monoclinic MnGaTe₂I (P2/m)
functional: r2SCAN
⟨d⟩ from the Te site to its 3 NNs: 2.735 angstrom

FeTaO2Te2 (P2/m)
functional: PBEsol
⟨d⟩ from the Te site to its 3 NNs: 2.711 angstrom

monoclinic WReTe₄ (P2₁/m)
functional: rev-vdW-DF2
⟨d⟩ from the Te site to its 3 NNs: 2.755 angstrom

monoclinic NbSnTe₄ (P2/m)
functional: PBE+D3(BJ)
⟨d⟩ from the Te site to its 3 NNs: 2.898 angstrom

ZrTiSn2Te8 (P2/m)
functional: PBE+D3(BJ)
⟨d⟩ from the Te site to its 3 NNs: 2.900 angstrom

monoclinic TaMoTe₄ (Pm)
functional: rev-vdW-DF2
⟨d⟩ from the Te site to its 3 NNs: 2.766 angstrom

monoclinic NbPtTe₄ (P2/m)
functional: r2SCAN+D3(BJ)
⟨d⟩ from the Te site to its 3 NNs: 2.755 angstrom

monoclinic HfZr₂TaTe₈ (P2/m)
functional: PBE+D3(BJ)
⟨d⟩ from the Te site to its 3 NNs: 2.857 angstrom